Calculated properties

the study of a defect in HSE06 (with r2SCAN's lattice and size correction) predicts that a fluorine-on-oxygen substitution (FO) in cesium ditungstate (Cs2W2O7) (space group No. 14) has a dopant donor ionisation energy from the conduction-band edge calculated with HSE06 of 0.81 eV and a HSE06 depth of the defect's deepest level from the nearer band edge of 0.81 eV.

the study of a defect in HSE06 (on r2SCAN's structures) gives a fluorine-on-oxygen substitution (FO) in BaHfB2O6 (space group No. 148) a dopant donor ionisation energy from the conduction-band edge calculated with HSE06 of 1.66 eV, a defect acceptor charge transition level (CTL) relative to EV from the HSE06 hybrid functional of 4.95 eV and a HSE06 depth of the defect's deepest level from the nearer band edge of 1.66 eV.

the study of a defect in HSE06 (on r2SCAN's structures) gives a fluorine-on-oxygen substitution (FO) in SnHfBa2O6 (space group No. 225) a dopant donor ionisation energy from the conduction-band edge calculated with HSE06 of 1.30 eV, a defect acceptor charge transition level (CTL) relative to EV from the HSE06 hybrid functional of 4.52 eV and a HSE06 depth of the defect's deepest level from the nearer band edge of 1.30 eV.

the study of a defect in HSE06 (on r2SCAN's structures) predicts that a fluorine-on-oxygen substitution (FO) in strontium dinitrate (Sr(NO3)2) (space group No. 205) has a dopant donor ionisation energy from the conduction-band edge calculated with HSE06 of 3.73 eV, a defect acceptor charge transition level (CTL) relative to EV from the HSE06 hybrid functional of 2.68 eV and a HSE06 depth of the defect's deepest level from the nearer band edge of 2.68 eV.